Au2Ga3 (#164); r²SCAN+rVV10; enthalpy of formation: -0.12 eV/atom
RbV3O8 (#11); r2SCAN; enthalpy of formation: -2.53 eV/atom
Fe9Ti7O24 (P1); r²SCAN+U; enthalpy of formation: -2.47 eV/atom
SbSiTe3 (#160); r²SCAN+rVV10; enthalpy of formation: 0.01 eV/atom
GaAlSb2 (R3m); HSEsol; enthalpy of formation: -0.24 eV/atom
V3Ni7 (C2/m); r2SCAN; enthalpy of formation: -0.22 eV/atom
palladium(IV) oxide (PdO2) (#136); r2SCAN; enthalpy of formation: -0.41 eV/atom
Mo4N3 (#139); r2SCAN; enthalpy of formation: -0.25 eV/atom
ZnTe (P63mc); r2SCAN; enthalpy of formation: -0.57 eV/atom; vs experimental value: ZnTe (F-43m): formation enthalpy -30 kcal/mol, or -0.65 eV/atom (298 K)
LaBiSe (#129); r2SCAN; enthalpy of formation: -1.66 eV/atom
Ho2SCl2 (R-3m); vdW-DF3-opt2; enthalpy of formation: -2.22 eV/atom
Tl5Sb10As3S22 (P1); r²SCAN+rVV10; enthalpy of formation: -0.34 eV/atom
MgVF5 (#15); r2SCAN; enthalpy of formation: -3.50 eV/atom
Nb2SbO6F (#74); r2SCAN; enthalpy of formation: -2.45 eV/atom
PrLuO3 (#62); r²SCANh; enthalpy of formation: -3.74 eV/atom
Y2CS (P63/mmc); r2SCAN; enthalpy of formation: -1.51 eV/atom